Computed values

Q: What does DD-PBE0 on HSE06 geometries give for C on O's site next to Ti on Hf's site in monoclinic HfO2 [P21/c] (charge +1, spin 1/2, on the O site with 3 Hf at a mean 2.08 Å, about C1 symmetry, nucleus: O with 2 Hf at 2.01 to 2.02 Å and 1 Ti at 2.23 Å, 2.59 Å from the atom with the most spin) (remark: this charge is never the stable one)?
A: The isotropic part of the ¹⁷O hyperfine tensor is -9.96 MHz, the anisotropic ¹⁷O hyperfine coupling constant b (A∥ = a + 2b) is -5.72 MHz and the net spin within the atom's Voronoi cell is 0.040 electrons.

Task: estimate the hybrid DFT (HSE06) result for the germanium-chlorine pair (Ge(Zr)–Cl(O)) in monoclinic zirconium(IV) oxide (charge 0, spin 1/2, on the O site with 3 Zr at a mean 2.09 Å, about C1 symmetry, nucleus: O with 3 Zr at 2.11 to 2.19 Å, 2.49 Å from the atom with the most spin) (remark: this charge is never the stable one).
Answer: isotropic part of the ¹⁷O hyperfine tensor -32.2 MHz, anisotropic ¹⁷O hyperfine coupling constant b (A∥ = a + 2b) -5.88 MHz, nuclear quadrupole coupling constant of ¹⁷O -0.35 MHz, electric field gradient asymmetry parameter 0.65, net spin within the atom's Voronoi cell 0.050 electrons and s-projected spin magnetization within the atom's PAW sphere 0.004 electrons

Task: estimate the r2SCAN on HSE06 geometries result for aluminum-site niobium in α-aluminum(III) oxide (charge 0, spin 1, about C3 symmetry, nucleus: O with 3 Al at 1.84 to 2.01 Å and 1 Nb at 2.12 Å, 2.12 Å from the atom with the most spin, mean of 3 alike) (remark: in a test radical the isotropic part was over 25% off the all-electron value).
Answer: isotropic part of the ¹⁷O hyperfine tensor -3.68 MHz and anisotropic ¹⁷O hyperfine coupling constant b (A∥ = a + 2b) -1.24 MHz

Q: What does PBEsol on HSE06 geometries give for the zinc-sulfur pair (Zn(Ga)–S(O)) in β-gallium sesquioxide [C2/m, monoclinic] (charge 0, spin 1/2, on the Ga site with 4 O at a mean 1.84 Å and the O site with 3 Ga at a mean 1.91 Å, about Cs symmetry, nucleus: O with 3 Ga at 1.84 to 1.94 Å, 3.08 Å from the atom with the most spin, mean of 2 alike) (remark: this charge is never the stable one)?
A: The isotropic part of the ¹⁷O hyperfine tensor is -3.42 MHz, the anisotropic ¹⁷O hyperfine coupling constant b (A∥ = a + 2b) is -3.44 MHz, the nuclear quadrupole coupling constant of ¹⁷O is 6.74 MHz and the net spin within the atom's Voronoi cell is 0.022 electrons.

Task: estimate the r2SCAN on HSE06 geometries result for the scandium-boron pair (Sc(Mg)–B(Mg)) in MgO (magnesium monoxide) [Fm3̄m, cubic] (charge +1, spin 1/2, about Cs symmetry, nucleus: O with 1 B at 1.53 Å and 5 Mg at 2.09 to 2.40 Å, 1.53 Å from the atom with the most spin, mean of 2 alike) (remark: in a test radical the isotropic part was over 25% off the all-electron value).
Answer: isotropic part of the ¹⁷O hyperfine tensor -64.8 MHz and anisotropic ¹⁷O hyperfine coupling constant b (A∥ = a + 2b) -6.02 MHz

Q: What does DD-PBE0 on HSE06 geometries give for the tungsten-silicon pair (W(Hf)–Si(Hf)) in ordered Hf₀.₅Zr₀.₅O₂ [Pc, monoclinic] (polar orthorhombic phase, Hf and Zr in alternate (001) planes, charge 0, spin 1, about C1 symmetry, nucleus: O with 1 W at 1.97 Å and 2 Zr at 2.01 to 2.11 Å, 1.97 Å from the atom with the most spin)?
A: The isotropic part of the ¹⁷O hyperfine tensor is 2.03 MHz, the anisotropic ¹⁷O hyperfine coupling constant b (A∥ = a + 2b) is -2.83 MHz, the nuclear quadrupole coupling constant of ¹⁷O is -2.44 MHz and the net spin within the atom's Voronoi cell is 0.072 electrons.